SrCa2RhIn in P4/mmm was studied in r²SCAN, where its magnetic moment equals 0.17 Bohr magnetons per atom.

Ga2La3Ge4 in C2/m was studied in r²SCAN, where its L* equals 75, its a* (CIELAB colour) equals 1, its CIELAB b* (+ yellow, − blue) equals 3 and its C* (CIELAB color) equals 3.

Within r²SCAN, PdMgCa in Pnma is found to have a magnitude of the Mg quadrupole coupling constant of 1.55 MHz, a highest Mg NQR frequency of 0.466 MHz, a Vzz(Pd) of -3.95 ×10²¹ V/m², an EFG asymmetry parameter η at the Pd site of 0.59, a magnitude of the Pd quadrupole coupling constant of 63.0 MHz and a highest Pd NQR frequency of 17.8 MHz.

Na3Cu2SbO6 in C2/m was studied in r²SCAN+U, where its O 2p electron count per atom (filled states) equals 5.2 and its normalized first moment of the occupied O 2p projected density of states about the VBM equals -2.49 eV.

NiSb3(PO4)6 in R3 was studied in r²SCAN+U, where its size of the spin moment per nickel atom with spin-orbit interaction included equals 2.18 μB and its spin contribution to the total magnetic moment with SOC equals 2.99 μB per formula unit.

Ni2Fe3 in Immm was studied in r²SCAN, where its reflectance at a wavelength of 450 nm equals 58 %, its reflectance at a wavelength of 550 nm equals 58 %, its reflectance at a wavelength of 633 nm equals 58 % and its reflectance at a wavelength of 650 nm equals 58 %.

YAg(SeO4)2 in R-3 was studied in r²SCAN, where its B/G ratio equals 2.58, its longitudinal sound velocity vL equals 3.48 km s⁻¹, its shear-wave speed cs equals 1.76 km s⁻¹, its average elastic wave velocity vm equals 1.97 km s⁻¹, its characteristic Debye temperature Θ equals 244 K and its lower limit of lattice thermal conductivity equals 0.67 W m⁻¹ K⁻¹.

InGa4Sn in P6/mmm was studied in r²SCAN, where its ⟨V_Bader⟩(In) equals 25.9 Å3, its ⟨V_Bader⟩(Ga) equals 20.3 Å3 and its ⟨V_Bader⟩(Sn) equals 27.5 Å3.

PuMgS2 in P-3m1 was studied in r²SCAN, where its ⟨V_Bader⟩(Mg) equals 5.8 Å3, its ⟨V_Bader⟩(Pu) equals 20.8 Å3 and its ⟨V_Bader⟩(S) equals 26.7 Å3.

GaW5Ta6 in Immm was studied in r²SCAN, where its hyperbolic bandwidth equals 0.00 eV and its average imaginary part of the interband relative permittivity (800–2500 nm) equals 45.

SrMgZn2 in Pnma was studied in r²SCAN, where its bulk modulus K equals 38 GPa.

aluminum monosulfide in R-3m was studied in r²SCAN+rVV10 shifted to the HSE06 gap, where its calculated energy difference ΔE (absorption onset minus band gap) equals 1.15 eV, its photon energy at which the direct absorption coefficient reaches 10 μm⁻¹ equals 3.65 eV, its coefficient of direct absorption for 589 nm light equals 0.00 per μm and its ideal solar cell efficiency for a 0.5 μm thick absorber with direct absorption only equals 1.4 %.

Within r²SCAN, lanthanum oxynitrate in Pmmn is found to have a calculated electronic band gap of 3.00 eV.

Ga3AuSr in Cmcm was studied in r²SCAN, where its first-neighbor distance r(Au–Ga) equals 2.57 Å, its NN Ga–Ga separation equals 2.63 Å and its first-neighbor distance r(Sr–Ga) equals 3.32 Å.

RbNa2AuO2 in Pnnm was studied in r²SCAN, where its magnitude of the Na quadrupole coupling constant equals 6.96 MHz, its highest Na NQR frequency equals 3.50 MHz, its Vzz(O) equals 10.8 ×10²¹ V/m², its EFG asymmetry parameter η at the O site equals 0.09, its magnitude of the O quadrupole coupling constant equals 6.71 MHz and its highest O NQR frequency equals 2.01 MHz.

Within r²SCAN+rVV10, Ca4YTe5 in I4/mmm is found to have a D(EF) with spin-orbit interaction of 0.19 per eV per atom.

Within r²SCAN, Ag5RhMg6 in Immm is found to have an elastic constant C44 of 54.8 GPa, an elastic constant C55 of 12.2 GPa and an elastic constant C66 of 55.2 GPa.

Within r²SCAN, Zn4PtIr2 in Cmmm is found to have an Ir 5d electron count per atom (filled states) of 8.5, a DOS-weighted average of E − EF over occupied Ir 5d states of -2.44 eV, a Pt 5d electron count per atom (filled states) of 9.4, a DOS-weighted average of E − EF over occupied Pt 5d states of -3.13 eV, a Zn 3d electron count per atom (filled states) of 10 and a DOS-weighted average of E − EF over occupied Zn 3d states of -7.01 eV.

The 119Sn Mössbauer spectrum of SnNbHfB in P-3m1 was studied in r²SCAN, where its Sn isomer shift δ (vs. CaSnO3 or SnO2) equals 2.03 mm/s, its Mössbauer quadrupole splitting of tin equals 2.50 mm/s, its Vzz(Sn) equals -30.1 ×10²¹ V/m² and its EFG asymmetry parameter η at the Sn site equals 0.00.

Within r²SCAN, HfPd5Sb in P4/mmm is found to have a reflectance at a wavelength of 450 nm of 58 %, a reflectance at a wavelength of 550 nm of 60 %, a reflectance at a wavelength of 633 nm of 60 % and a reflectance at a wavelength of 650 nm of 60 %.

Fe11O12 in P-1 was studied in r²SCAN+U, where its first-order pressure coefficient of the electronic gap equals -9.3 meV/GPa, its calculated band gap volume deformation potential equals 1.58 eV, its slope of ln(magnetic moment) vs. ln(volume) equals 0.12 and its bulk modulus equals 171 GPa.

PuRbCsBr6 in Cc was studied in r²SCAN+U, where its size of the spin moment per plutonium atom with spin-orbit interaction included equals 3.82 μB and its spin contribution to the total magnetic moment with SOC equals 3.87 μB per formula unit.

Within r²SCAN+rVV10, YSmRb2Se4 in P2/m is found to have an effective mass of electrons along the crystallographic b axis of 0.47 m_e, an effective mass of electrons along the crystallographic a axis of 0.50 m_e and a me* (⊥ ab) of 0.71 m_e.

Within r²SCAN+rVV10, C11H10N2O5 in P-1 is found to have an elastic constant C45 of 2.5 GPa, an elastic constant C46 of 0.8 GPa and an elastic constant C56 of 3.3 GPa.

Within r²SCAN, InRuLa2 in Amm2 is found to have a first-neighbor distance r(La–Ru) of 2.34 Å and a first-neighbor distance r(Ru–In) of 2.86 Å.

Within r²SCAN+rVV10, bismuth selenochloride in Pnma is found to have a modulus of elasticity in shear of 13.7 GPa, a Young modulus of 35.3 GPa, a Poisson's ratio ν of 0.28, a ρ_calc of 6.74 g/cm³, a bulk modulus of 23.4 GPa and an AU of 2.6.

NpRbCl4 in C2/c was studied in r²SCAN+rVV10, where its average electron effective mass equals 0.54 m_e.

Within r²SCAN, NiPtAs4 in P21/c is found to have a modulus of elasticity in shear of 87.4 GPa, a Young modulus of 216 GPa, a Poisson's ratio ν of 0.24, a ρ_calc of 9.00 g/cm³, a bulk modulus of 136 GPa and an AU of 0.44.

AlGaPdNi in F-43m was studied in r²SCAN, where its first-neighbor distance r(Ni–Al) equals 2.58 Å, its first-neighbor distance r(Ni–Ga) equals 2.58 Å and its first-neighbor distance r(Pd–Ga) equals 2.58 Å.

ZnRhLa in Pnma was studied in r²SCAN, where its Zn 3d electron count per atom (filled states) equals 10 and its DOS-weighted average of E − EF over occupied Zn 3d states equals -7.23 eV.

Within r²SCAN, Al4Pt3PdSr2 in P-4m2 is found to have a L* of 84, an a* (CIELAB colour) of -2, a CIELAB b* (+ yellow, − blue) of 5 and a C* (CIELAB color) of 5.

Within r²SCAN, ordered Ba0.8Sr0.2Ag in P4/mmm is found to have a Ba 5p electron count per atom (filled states) of 6.0, a DOS-weighted average of E − EF over occupied Ba 5p states of -14.40 eV, an Ag 4d electron count per atom (filled states) of 9.9 and a DOS-weighted average of E − EF over occupied Ag 4d states of -4.89 eV.